Calculated properties

r²SCAN gives Li2CaMgBr4Cl2 (P1) (+1% uniaxial strain along [010]) a minimum optical phonon frequency ω$_{min}$ at the Γ point (imaginary modes negative) of 59.54 cm-1, a mean high-frequency relative permittivity of 3.034 and a mean long-wavelength refractive index of 1.742.
HSE06 gives La$_{3}$In$_{2}$Ga (P$\bar{3}$m1) (+0.75% uniaxial strain along [11-20]) a minimum optical phonon frequency ω$_{min}$ at the Γ point (imaginary modes negative) of 62.13 cm-1.